First-principles data

Task: estimate the DFT-r2SCAN result for ZrIrAs (Imm2, orthorhombic).
Answer: states at the Fermi level 0.33 per eV per atom

Task: estimate the DFT-r2SCAN result for PdAlIrO6 (P-31c).
Answer: states at Fermi level with spin-orbit coupling 0.31 per eV per atom

Q: What does DFT-r2SCAN give for Ni₅ZnGa₂ (I4/mmm, tetragonal)?
A: The interband ε2 (3 eV) is 7.6 and the interband ε2 (5 eV) is 11.

Task: estimate the DFT-r2SCAN result for La₃Mg₂In (P4/mmm, tetragonal).
Answer: plasma frequency 2.84 eV, rms Fermi velocity 2.90 ×10⁵ m/s, resistivity times mean free path 20.4 ×10⁻¹⁶ Ω m², lowest plasma frequency 2.68 eV, highest plasma frequency 3.15 eV and resistivity times mean free path along best axis 18.4 ×10⁻¹⁶ Ω m²

Task: estimate the DFT-r2SCAN result for K₃Cu₂RhCl₉ (P3̄m1, trigonal).
Answer: site moments (Cu) 0.34 μB

Task: estimate the r²SCAN + spin-orbit coupling result for K₆Br₅Cl (C2/m, monoclinic).
Answer: r2SCAN gap with the coupling 5.07 eV

Task: estimate the DFT-r2SCAN result for NbCo₄Ga (F4̄3m, cubic).
Answer: formation energy -0.06 eV/atom

Q: What does DFT-r2SCAN give for MgNbAu₂ (P4/mmm, tetragonal)?
A: The permittivity at 633 nm (ε1) is -5.7 and the permittivity at 633 nm (ε2) is 17.

Q: What does r²SCAN + spin-orbit coupling give for CsAu₃Te₂ (P3̄m1, trigonal)?
A: The r2SCAN gap with the coupling is 1.89 eV.

Q: What does DFT-r2SCAN give for ZnCrSnSe₄ (Imma, orthorhombic)?
A: The log moment slope with log volume is 0.55 and the hydrostatic bulk modulus is 64.0 GPa.

Task: estimate the r²SCAN+U result for MgCoO(PO₄) (P1̄, triclinic).
Answer: electron density of states mass 7.3 m_e, effective density of conduction states at 300 K 5e+20 per cm³, distance to the next conduction band of its spin 0.04 eV, distance to the conduction bottom of the other spin 0.08 eV, hole mass 1.2 m_e and hole density of states mass 1.2 m_e

Task: estimate the r²SCAN+U+rVV10 result for RbTl₃Mn₂Cl₉ (P3̄m1, trigonal).
Answer: site moments (Mn) 4.14 μB

Q: What does r²SCAN+rVV10 give for Sn₃AsTe₂ (C2/c, monoclinic)?
A: The mean Bader basin volume (Sn) is 24.4 Å³, the mean Bader basin volume (As) is 28.1 Å³ and the mean Bader basin volume (Te) is 35.3 Å³.

Task: estimate the r²SCAN+rVV10 result for Na₃TiV₂Te₆ (C2/m, monoclinic).
Answer: calculated band gap with spin-orbit coupling 0.00 eV

Q: What does r²SCAN+rVV10 give for ordered Mg₀.₂₅Hg₀.₅Cd₀.₂₅Te (I4̄2m, tetragonal)?
A: The mean Bader charge (Mg) is 1.60 e, the mean Bader charge (Hg) is 0.19 e, the mean Bader charge (Cd) is 0.60 e and the mean Bader charge (Te) is -0.64 e.

Q: What does DFT-r2SCAN give for Er2Co3Si5 (C2/c)?
A: The states at the Fermi level per eV per atom of its element (Er 5d) is 0.36, the states at the Fermi level per eV per atom of its element (Co 3d) is 0.62 and the states at the Fermi level per eV per atom of its element (Si 3p) is 0.17.